[r2SCAN] orthorhombic Sc2Co3Si4 (Cmce): enthalpy of formation = -0.68 eV/atom
[r2SCAN] monoclinic Y3AuO6 (C2/m): enthalpy of formation = -2.99 eV/atom
[r2SCAN, from the Fermi surface] cubic PaNi5 (F-43m): mean intraband plasma frequency = 2.37 eV
[r2SCAN+rVV10] triclinic La6Ge6V5S22 (P-1): bulk modulus B_0 = 56 GPa
[a learned potential, on a structure that the potential relaxed and DFT didn't] hexagonal Y3Ir8Sn4 (P63mc): mean atomic volume of the structure optimised with a machine-learned potential and not with DFT = 18.69 Å³/atom, MLFF formation energy E_form of the MLFF-optimised structure without DFT re-optimisation = -0.410 eV/atom, MLIP energy above competing phases (MLIP-relaxed structure, no DFT relaxation) = 227 meV per atom
[r2SCAN+rVV10] orthorhombic AgBe2AlTe4 (Pmn21): magnetic moment per atom = 0.00 μB/atom
[r2SCAN] cubic NiSn6O8 (Fm-3m): modulus of elasticity in shear = 58 GPa, Young's modulus (Y) = 140 GPa
[RPBE] triclinic Mn3V3O8 (P-1), (001) face: ΔE_ads of undissociated CO2 at the RPBE level = -0.94 eV
[r2SCAN] hexagonal Mn3MoN4 (P63/mmc): enthalpy of formation = -0.62 eV/atom
[r2SCAN+U] monoclinic Mg15V2O18 (C2): largest atomic magnetic moment = 1.49 Bohr magnetons, saturation magnetization = 0.00 T, min(E_non-FM) − E_FM = -67 meV per magnetic atom
[r2SCAN] monoclinic Sc3ZrO6 (P21/m): density ρ = 4.83 g cm⁻³, energy above the convex hull of competing phases = 70 meV per atom, energy of cohesion = 7.16 eV/atom, N(E_F) = 0.06 per eV per atom
[r2SCAN+rVV10] rhombohedral LiInSe (R-3m): magnetic moment per atom = 0.00 μB/atom
[r2SCAN+rVV10] hexagonal Sc4SiN3 (P63/mmc): enthalpy of formation = -1.84 eV/atom
[r2SCAN+rVV10] AgMgZnAlTe4 (I-4), neutral Te vacancy, Te-rich: defect formation enthalpy ΔH_f = 2.93 eV
[r2SCAN] tetragonal MnAs (P4/nmm): magnetic moment per atom = 0.00 μB/atom; vs measured: MnAs (phase not stated): saturation moment per atom = 1.7 μB (saturation moment at 0 K)
[r2SCAN] monoclinic HfO2 (P21/c): separation between the self-trapped electron level and the bottom of the conduction band = 0.77 eV, E_ST (electron) = 0.08 eV, small electron polaron binding energy on a metal or metalloid site = 0.08 eV
[r2SCAN+rVV10] YZnAsO (P4/nmm): magnetic moment per atom = 0.00 μB/atom
[r2SCAN+rVV10] tetragonal Mg3ZnO4 (I4/mmm): cell volume per atom = 9.3 Å³/atom
[r2SCAN+rVV10] orthorhombic LiZn4AlSi6S6 (Cmc21): calculated VBM–CBM gap = 0.93 eV
[r2SCAN] orthorhombic Pt3PbSb2 (Cmcm): bulk modulus B_0 = 126 GPa
[r2SCAN+rVV10] hexagonal CaCuBi (P63/mmc), (10-13) face: surface energy γ = 0.84 J/m^2
[r2SCAN+rVV10] cubic As2S3 (Ia-3): density ρ = 3.37 g cm⁻³, energy above the convex hull of competing phases = 93 meV per atom, energy of cohesion = 3.15 eV/atom; vs measured: As2S3 (phase not stated): density = 3.4 g/cm³ (298 K), cohesive energy = 3.32 eV per atom (heats of formation)
[r2SCAN] Na2USiO6 (P42/m): enthalpy of formation = -2.89 eV/atom
[r2SCAN+U] triclinic Li4WO5 (P-1), V(O) (q = 0) center: change in total cell magnetization due to one vacancy = 0.00 Bohr magnetons
[r2SCAN+rVV10] orthorhombic Mg3Se2S (Immm): density ρ = 3.78 g cm⁻³, energy above the convex hull of competing phases = 11 meV per atom, energy of cohesion = 3.85 eV/atom
[r2SCAN] Ba2Zr5N8 (Cm): density ρ = 5.99 g cm⁻³, energy above the convex hull of competing phases = 74 meV per atom, energy of cohesion = 6.30 eV/atom
[PBEsol] Co2BeAl (Fm-3m), (110) surface, no spin: WF = 4.89 eV
[r2SCAN] triclinic MnPd15PS15 (P1): calculated VBM–CBM gap = 0.09 eV
[r2SCAN] Na2Dy2Cu4Sc2S9 (C2/m): cell volume per atom = 19.4 Å³/atom
[r2SCAN] orthorhombic Ti7In2Ga2B8 (Pmn21): modulus of elasticity in shear = 111 GPa, Young's modulus (Y) = 272 GPa
[HSE06+D3] rhombohedral GaSi3Se (R3m): magnetic moment per atom = 0.00 μB/atom
[HSE06] trigonal AlSiCN (P3m1): calculated direct gap E_g^dir = 4.93 eV